At the r²SCAN+rVV10 level, Ca₃SiO₄(O₂) (P2₁, No. 4) (non-spin-polarized) shows an E_form of -2.98 eV per atom.
According to r²SCAN+rVV10, RbSbO₂ (C2/c, No. 15) has an E_form of -1.68 eV per atom.
According to r²SCAN, MgCoAlO₄ (P4₁22, No. 91) has an E_form of -2.55 eV per atom.
According to r²SCAN, KGd2H2S2 (P63/mmc) has an E_form of -1.51 eV per atom.
According to r²SCAN, NiSn₂ (Fm-3m, No. 225) has an E_form of -0.13 eV per atom.
According to HSE06, Ca₇BeV₄O₁₂ (P3m1, No. 156) has an E_form of -2.71 eV per atom.
At the r²SCAN level, GdHf₁₆V(CN₂)₉N₁₈ (P3, No. 143) shows an E_form of -1.26 eV per atom.
At the r²SCAN+rVV10 level, La₃Ga₂Se₇ (P2₁, No. 4) shows an E_form of -1.74 eV per atom.
According to r²SCAN, BaLaCuH₄O (Ama2, No. 40) has an E_form of -1.11 eV per atom.
According to r²SCAN, YThSi₂ (Cmcm, No. 63) has an E_form of -0.82 eV per atom.
According to HSE06, BiMg₆RhSn₁₀O₃₀ (Cm, No. 8) has an E_form of -1.81 eV per atom.
According to r²SCAN, Li₅Ni₂Co₃O₁₀ (P-1, No. 2) has an E_form of -1.67 eV per atom.